DFT results

C8H8BrNO (P-1) by r2SCAN+rVV10 shifted to the HSE06 gap -> refractive index at 589 nm in a direction 35° from the b axis 1.59, refractive index at 589 nm for light polarized at 55° to a 1.81, RI at 589 nm (34° from the c axis) 2.17
K5Ti3F14 (P4/mnc) by r2SCAN+U shifted to the HSE06 gap -> refractive index at 589 nm (E ⊥ c) 1.49, refractive index n in the crystallographic c direction at λ = 589 nm 1.47
C17H15ClO2S (P-1) by r2SCAN+rVV10 shifted to the HSE06 gap -> refractive index at 589 nm for light polarized at 43° to a 1.78, refractive index at 589 nm in a direction 38° from the b axis 1.79, refractive index at 589 nm for light polarized at 47° to a 1.97
RbPbLaBr6 (P-31c) by r2SCAN shifted to the HSE06 gap + SOC -> refractive index at 589 nm (E ⊥ c) 1.89, refractive index n in the crystallographic c direction at λ = 589 nm 1.84
C13H13Cl2CuN3OS (P-1) by r2SCAN+rVV10 shifted to the HSE06 gap -> refractive index at 589 nm in a direction 41° from the b axis 1.66, index of refraction for 589 nm light polarized perpendicular to the bc-plane 1.97, RI at 589 nm (39° from the c axis) 2.08
apatite-type barium chloroarsenate by r2SCAN shifted to the HSE06 gap -> refractive index at 589 nm (E ⊥ c) 1.76, refractive index n in the crystallographic c direction at λ = 589 nm 1.77 [experiment: refractive index 1.88 (at 589 nm, in the basal plane), refractive index 1.884 (at 589 nm, along c)]
Cu2As2O7 (C2/m) by r2SCAN shifted to the HSE06 gap -> RI at 589 nm (25° from the c axis) 1.92, index of refraction for b-polarized light (589 nm) 1.92, refractive index at 589 nm for light polarized at 19° to a 2.04
C4H2KN3O (P21/c) by r2SCAN+rVV10 shifted to the HSE06 gap -> index of refraction for b-polarized light (589 nm) 1.53, RI at 589 nm (31° from the c axis) 1.69, refractive index at 589 nm for light polarized at 27° to a 1.91
Zr2Pd2GaBi (I-42d) by r2SCAN shifted to the HSE06 gap + SOC -> refractive index at 589 nm (E ⊥ c) 5.06, refractive index n in the crystallographic c direction at λ = 589 nm 5.49
MgCd(NO2)4·2H2O (C2/c) by r2SCAN shifted to the HSE06 gap -> index of refraction for b-polarized light (589 nm) 1.53, refractive index at 589 nm for light polarized at 4° to a 1.64, refractive index (589 nm, nearly ⊥ ab plane) 1.65
CsCeSiS4 (Pnma) by r2SCAN+rVV10 shifted to the HSE06 gap -> refractive index n_a at 589 nm 2.00, index of refraction for b-polarized light (589 nm) 2.04, refractive index n in the crystallographic c direction at λ = 589 nm 2.06
C6H4CdNO5P (P21/c) by r2SCAN+rVV10 shifted to the HSE06 gap -> n(589 nm, E ⊥ ab) 1.67, index of refraction for b-polarized light (589 nm) 1.81, refractive index n_a at 589 nm 1.89
Cu3Ti2Nb2O12 (C2/m) by r2SCAN shifted to the HSE06 gap -> refractive index (589 nm, nearly ⊥ ab plane) 2.48, index of refraction for b-polarized light (589 nm) 2.50, refractive index at 589 nm for light polarized at 3° to a 2.50
K2LiSrBr5 (Cmc21) by r2SCAN+rVV10 shifted to the HSE06 gap -> refractive index n_a at 589 nm 1.73, index of refraction for b-polarized light (589 nm) 1.74, refractive index n in the crystallographic c direction at λ = 589 nm 1.72
C10H20I2Si2 (P-1) by r2SCAN+rVV10 shifted to the HSE06 gap -> refractive index at 589 nm in a direction 38° from the b axis 1.77, RI at 589 nm (50° from the c axis) 1.88, refractive index at 589 nm for light polarized at 5° to a 1.91
Ba4Sn3VO12 (I4/mmm) by r2SCAN+U shifted to the HSE06 gap -> refractive index at 589 nm (E ⊥ c) 2.06, refractive index n in the crystallographic c direction at λ = 589 nm 2.11
Na2BaThTe4 (P2/m) by r2SCAN+rVV10 shifted to the HSE06 gap -> refractive index at 589 nm for light polarized at 45° to a 2.73, index of refraction for b-polarized light (589 nm) 2.94, RI at 589 nm (25° from the c axis) 2.96
KGeH (P21/m) by r2SCAN+rVV10 shifted to the HSE06 gap -> refractive index n_a at 589 nm 2.29, n(589 nm, E ⊥ ab) 2.70, index of refraction for b-polarized light (589 nm) 4.60
nickel bromide (NiBr2) (R-3m) by r2SCAN+U+rVV10 shifted to the HSE06 gap -> refractive index at 589 nm (E ⊥ c) 2.19, refractive index n in the crystallographic c direction at λ = 589 nm 2.10
Hg2SnSiP4 (I-4) by r2SCAN shifted to the HSE06 gap -> refractive index at 589 nm (E ⊥ c) 4.36, refractive index n in the crystallographic c direction at λ = 589 nm 4.39
Cs3Nb2AsSe11 (Cc) by r2SCAN+rVV10 shifted to the HSE06 gap -> index of refraction for b-polarized light (589 nm) 2.85, RI at 589 nm (39° from the c axis) 3.00, refractive index at 589 nm for light polarized at 30° to a 3.49
Li2YAsO (P4/mmm) by r2SCAN shifted to the HSE06 gap -> refractive index at 589 nm (E ⊥ c) 2.74, refractive index n in the crystallographic c direction at λ = 589 nm 2.68
AgGaGeSe4 (I-4) by r2SCAN+rVV10 shifted to the HSE06 gap -> refractive index at 589 nm (E ⊥ c) 3.00, refractive index n in the crystallographic c direction at λ = 589 nm 2.95
MgVAsO6 (P-31c) by r2SCAN shifted to the HSE06 gap -> refractive index at 589 nm (E ⊥ c) 2.54, refractive index n in the crystallographic c direction at λ = 589 nm 2.28
Tl2MnNp2S6 (C2/m) by r2SCAN+rVV10 shifted to the HSE06 gap -> n(589 nm, E ⊥ ab) 2.71, refractive index at 589 nm for light polarized at 25° to a 3.05, refractive index at 589 nm in a direction 25° from the b axis 3.16
C32H22As2N4O2 (P-1) by r2SCAN+rVV10 shifted to the HSE06 gap -> refractive index at 589 nm for light polarized at 36° to a 1.71, refractive index at 589 nm in a direction 4° from the b axis 1.92, RI at 589 nm (31° from the c axis) 2.08
La2SeS2 (Cmc21) by r2SCAN+rVV10 shifted to the HSE06 gap -> refractive index n_a at 589 nm 2.88, index of refraction for b-polarized light (589 nm) 3.12, refractive index n in the crystallographic c direction at λ = 589 nm 2.97
Rb2MnSbF6 (I4/mmm) by r2SCAN+U shifted to the HSE06 gap -> refractive index at 589 nm (E ⊥ c) 1.69, refractive index n in the crystallographic c direction at λ = 589 nm 1.87
NaCeMoO4 (Imma) by r2SCAN+U shifted to the HSE06 gap -> refractive index n_a at 589 nm 2.34, index of refraction for b-polarized light (589 nm) 2.55, refractive index n in the crystallographic c direction at λ = 589 nm 2.64
Sr2AgSbO6 (P21/c) by r2SCAN shifted to the HSE06 gap -> refractive index n in the crystallographic c direction at λ = 589 nm 1.92, index of refraction for b-polarized light (589 nm) 2.69, index of refraction for 589 nm light polarized perpendicular to the bc-plane 2.96
C4H20Cl4CoN2O4 (P-1) by r2SCAN+U+rVV10 shifted to the HSE06 gap -> refractive index at 589 nm in a direction 28° from the b axis 1.61, RI at 589 nm (26° from the c axis) 1.63, refractive index at 589 nm for light polarized at 37° to a 1.65
C14H14MnN2O5S2 (C2/c) by r2SCAN+rVV10 shifted to the HSE06 gap -> RI at 589 nm (31° from the c axis) 1.60, index of refraction for b-polarized light (589 nm) 1.83, refractive index at 589 nm for light polarized at 34° to a 1.95